DFT results

WSeTe (R3m, #160)
functional: PET-OMat-S+D3(BJ) (machine-learned potential)
volume: 22.1 Å³ per atom